{"formula": "K2Mg2SbBi", "sg": "P4mm", "xc": "LDA", "mean electron mass [m_e]": 0.10}
{"formula": "TiFeCoGe (titanium iron cobalt germanide)", "sg": "F-43m", "case": "in the unit cell of CrFeCoGe", "xc": "PBEsol", "elastic Debye temperature [K]": 496.9}
{"formula": "AgScSe2 (silver scandium selenide)", "sg": "P3m1", "xc": "PBEsol", "hole mass (harmonic mean over directions) [m_e]": 0.307, "shear modulus (Hill average) [GPa]": 17.55, "Young's modulus (Hill average) [GPa]": 48.48, "elastic constant C11 [GPa]": 93.73, "elastic constant C12 [GPa]": 46.48}
{"formula": "C6H16B2Cl4N2", "sg": "P-1", "case": "ε_biax = +4.5% in the (001) plane, all other strains zero", "xc": "rVV10", "mean electron mass [m_e]": 1.13}
{"formula": "KNaPo", "sg": "P4/nmm", "xc": "vdW-DF-cx", "calculated smallest direct gap [eV]": 1.319}
{"formula": "HfPdNiGa", "sg": "F-43m", "xc": "LDA", "density of states within about 0.2 eV of the Fermi level [states/eV per atom]": 0.625, "mean Fermi velocity [10⁵ m/s]": 3.960}
{"formula": "CSe2", "sg": "Cmce", "case": "at a pressure of 4 GPa", "xc": "HISS", "remark": "doubtful", "hole mass (harmonic mean over directions) [m_e]": 0.394}
{"formula": "SmNaO2 (samarium sodium oxide)", "sg": "R-3m", "case": "in the unit cell of SmCuO2", "xc": "r2SCAN", "density of states within about 0.2 eV of the Fermi level [states/eV per atom]": 1.237, "mean Fermi velocity [10⁵ m/s]": 0.472, "spin polarisation near the Fermi level [%]": 98.68, "largest spin moment on one atom [μB]": 4.850}
{"formula": "BaYNaTe3", "sg": "Cmcm", "xc": "HSE06", "calculated band gap [eV]": 1.6}
{"formula": "Pb4ZnSeTe4", "sg": "Cm", "xc": "PBEsol", "density [g/cm³]": 7.972, "mean distance to the nearest neighbour [Å]": 2.890, "lattice constant a [Å]": 14.77, "lattice constant b [Å]": 4.429, "lattice constant c [Å]": 11.10, "β of the conventional cell [°]": 121.6}
{"formula": "MgY2Se4 (magnesium yttrium selenide)", "sg": "Aem2", "xc": "B3PW91", "calculated band gap [eV]": 3.4}
{"formula": "Sn4SiCGe4", "sg": "P1", "case": "+1% biaxial strain in the (001) plane", "xc": "PBEsol", "energy relative to the unstrained cell [meV/atom]": 1.735, "mean in-plane stress, positive in tension [GPa]": 1.272}